A Zn atom (neighbours O at 1.91, 1.95 and 1.99 Å; H at 1.71 Å; nearest metal Zn at 2.82 Å; 1.71 Å from the defect) at an O vacancy holding two H (charge 0; as two H on metals; the missing O was bonded to 4 Zn; nearest metals Zn at 1.7 Å, Zn at 2.0 Å, Zn at 2.1 Å, Zn at 2.6 Å and In at 3.1 Å) in a-InZnO (In:Zn = 1:5) was studied in r2SCAN (remark: not checked against measurements; a learned potential made the glass; with the core hole its sign may differ), where its Zn 1s XPS binding energy shift (initial-state approximation) referenced to the mean of all Zn sites in the defect-free film equals 0.48 eV and its Zn 1s binding energy shift without final-state effects, relative to the same atom in the absence of the defect equals 0.59 eV.
Within vdW-DF2, ClF3 on W(110) precovered with 0.5 ML O in threefold hollow sites, (2×1) cell (coverage 0.88 per nm², reacted: split into Cl (on W) and 3 × F (on W), 3 Cl-F bonds opened) is found to have a min. d(Cl–W), adsorbate Cl to surface W of 2.55 Å.
Within optB86b-vdW, a parallel MgCl2 (top)/PtSe2 (bottom) bilayer along the AbC AbC → AbC BcA sliding path (sites lettered from the bottom, anions in capitals, strained to a common lattice) (remark: not checked against measurements) is found to have a lattice constant of 3.680 Å, a change in the electrostatic potential step (top vacuum minus bottom vacuum) of -71.9 mV and a 2D ferroelectric polarization (half the magnitude of the out-of-plane dipole change per area on switching) of 0.318 pC/m.
Within r2SCAN, an O atom (bonded to 1 In, 1 Ga and 1 Zn; 2.95 Å from the defect) at an O vacancy (charge +2; the missing O was bonded to 2 In, 1 Ga and 1 Zn; nearest metals In at 2.3 Å, Zn at 2.5 Å, Ga at 2.8 Å, In at 2.8 Å and Ga at 3.0 Å) in amorphous In-Ga-Zn-O (In:Ga:Zn = 1:1:2) (remark: such values missed their lab check; a learned potential made the glass) is found to have a ¹⁷O quadrupole coupling constant (C_Q) of 4.44 MHz and an EFG tensor asymmetry of 0.14.
An N atom (bonded to 2 C and Si; N-C 1.46 to 1.47 Å, N-Si 1.72 Å) of intact adsorbed SiH2(NEt2)2 on Ru(0001), with a full layer of H in fcc hollows (coverage 0.63 per nm²) was studied in PBEsol ΔSCF on r2SCAN+rVV10 geometries (remark: not checked against measurements; at best metastable, as a reacted form is lower), where its core-level N 1s binding-energy shift (relative to N bonded to 2 C and Si in gaseous SiH2(NEt2)2, after adding the adsorbate-free surface's work function) equals -0.47 eV.
Within r2SCAN+rVV10, a NiAl(001)/KNbO3(001)/NiAl(001) capacitor (P4mm film, Ni-terminated electrodes) under short-circuit boundary conditions (16 cation planes thick, ending in NbO2 below and KO above, CsCl-type NiAl strained to fit the film, abrupt single-domain model, polarized toward the top interface, planes counted from the interface that the polarization points away from) (remark: not checked against measurements) is found to have a local cation–anion polar displacement normal to the interface at cation plane 7 of 0.15 Å, a local cation–anion polar displacement normal to the interface at cation plane 8 of 0.10 Å, a local cation–anion polar displacement normal to the interface at cation plane 9 of 0.15 Å, a local cation–anion polar displacement normal to the interface at cation plane 10 of 0.10 Å, a local cation–anion polar displacement normal to the interface at cation plane 11 of 0.15 Å and a local cation–anion polar displacement normal to the interface at cation plane 12 of 0.10 Å.
Within HSE06-D3(BJ)//r2SCAN+rVV10, the etch step (*N)2(*NH)SiH + HCl(g) → (*N)(*NH)SiHCl + *NH (HCl breaking the Si-N back bond (to *N)) on β-Si3N4(0001) at 6.0 Si-H/nm² plus 6.0 NH/nm² (1.50 nm² cell) is found to have a calculated pre-reaction bandgap of the thin slab with surface states of 4.92 eV, a highest occupied orbital energy of the initial slab on the absolute vacuum scale of -5.74 eV, a lowest unoccupied level of the slab relative to the vacuum level before reaction of -0.82 eV, a calculated thin-slab bandgap (transition state, surface states included) of 4.96 eV and a calculated post-reaction thin-slab bandgap (products adsorbed, surface states included) of 4.96 eV.
[Ce(C6H5O7)(H2O)5]⁺ in aqueous solution (dodecahedral, singlet, ligand bound by 1 alcohol O and 2 carboxyl O, protonated at carboxyl O; ligand, in any protonation state: citrate) was studied in ωB97M-V/SMD//B3LYP-D4 with no outer waters, where its Ce partial atomic charge (IAO) equals 1.42 e, its q_IAO(cit) equals -1.46 e, its average net charge per water ligand from IAO population analysis equals 0.21 e and its maximum hydrogen IAO charge equals 0.437 e.
Within r2SCAN+rVV10//rev-vdW-DF2, AlHI on Al-terminated Ni2Al3(10-11) (remark: the same calculation in rev-vdW-DF2 missed its lab check) is found to have a formation energy relative to Al(s) and HI(g) of -2.14 eV.
An ordered monolayer of the phosphonic acid C11H23O3P (R-PO(OH)2 → RPO3H* + H*, R = undec-10-enyl, H* on a surface anion) on uncoated wurtzite-phase ZnO (10-10) (3.98 molecules per nm², 2 per cell) was studied in rev-vdW-DF2 (remark: a proton has passed between the heads, so the equation gives their average form), where its no. of gauche bonds in tails equals 0 per cell, its average number of molecule–surface bonds equals 1.5 per molecule and its bond length ⟨r(O_mol–Zn_surf)⟩ equals 1.94 Å.
N substituting for S (N_S) in 2H-WS2 (P63/mmc, No. 194) (2H polytype, at the measured lattice, charge 0, C3v symmetry, local vibrational mode: the highest of 3) was studied in r2SCAN, where its harmonic frequency equals 615 cm⁻¹ and its harmonic wavenumber after ¹⁴N → ¹⁵N isotopic substitution at the defect N atom equals 596 cm⁻¹.
an MFM capacitor at V = 0 (film: Pca21 Hf0.5Zr0.5O2 (001), both electrodes: TiN (111) with Ti termination) (8 cation planes thick, ordered alloy, rock-salt TiN strained to fit the film, single domain, polarization counted from cubic fluorite, with Ga in place of all the outermost cations and 1/2 O removed for each outermost cation at its top interface, polarized away from the top interface) was studied in RPBE on r2SCAN+rVV10 geometries (remark: the same calculation in HSE06 missed its lab check; an interface reacted; the film became distorted at an interface), where its electron Schottky barrier height with polarization pointing away from the interface equals 1.97 eV, its n-type Schottky barrier with polarisation pointing towards the interface equals 0.30 eV, its φ_Bp at the interface where P points from the electrode into the film equals 2.21 eV and its hole Schottky barrier height with polarization pointing toward the interface equals 3.89 eV.